{"formula": "Ni4Al", "sg": "I4/m", "xc": "r²SCAN+rVV10", "K0 [GPa]": 207}
{"formula": "triclinic AuO32Sn8W7", "sg": "P1, no. 1", "xc": "r2SCAN", "K0 [GPa]": 68}
{"formula": "orthorhombic anhydrous zinc sulfate", "sg": "Pnma, no. 62", "xc": "r2SCAN", "K0 [GPa]": 80}
{"formula": "monoclinic AsGePZn", "sg": "Cc, no. 9", "xc": "r2SCAN", "K0 [GPa]": 77}
{"formula": "CaTiAs2", "sg": "R-3m", "xc": "r2SCAN", "K0 [GPa]": 78}
{"formula": "hexagonal Fe3Ni13", "sg": "P-6m2, no. 187", "xc": "r2SCAN", "K0 [GPa]": 211}
{"formula": "Ag7CuCr8Zr8S32", "sg": "Fmm2", "xc": "r2SCAN", "K0 [GPa]": 80}
{"formula": "ScNbO4", "sg": "C2/c", "xc": "r2SCAN", "K0 [GPa]": 166}
{"formula": "orthorhombic lead tetroxide", "sg": "Pbam, no. 55", "xc": "r2SCAN", "K0 [GPa]": 43}
{"formula": "orthorhombic CaCrO4·H2O", "sg": "Pbca, no. 61", "xc": "r2SCAN", "K0 [GPa]": 55}
{"formula": "Cs4RuO4", "sg": "C2/m", "xc": "r2SCAN", "K0 [GPa]": 27}
{"formula": "hexagonal Hg2La", "sg": "P6/mmm, no. 191", "xc": "r²SCAN+D4", "K0 [GPa]": 59}